Calculated properties

* regular C-C bond with added F near the interface of SiO2 on the polar faces of 4H-SiC (model 4), Si-face (0001) 4H-SiC under study at interface 1 with SiO2, defect depth 1.1 Å in the 4H-SiC: HISS (remark: one site in one model; the passivant doesn't stay bonded at the defect; not checked against measurements) passivation energy E_pass vs. F2 molecules at E_F = E_v + E_g/2 of 4H-SiC (exothermic if negative) -1.92 eV, passivation reaction energy (negative if exothermic) from HF, releasing 1/2 H2 (Fermi level at mid-gap of 4H-SiC) 1.12 eV